Simulation summary

Q: What does PBEsol ΔSCF on r2SCAN+rVV10 geometries give for a C atom (bonded to H, C and N; one of 2 alike) of intact adsorbed 1,3-dimethylimidazol-2-ylidene on amorphous SiO₂ surface at a coverage of 4.1 Si-CH₃ groups per nm² (surface coverage 0.69 nm⁻²) (remark: not checked against measurements; one small patch, and a learned potential made the glass)?
A: The core-level C 1s binding-energy shift (relative to C bonded to H, C and N in gaseous IMe) is 0.42 eV.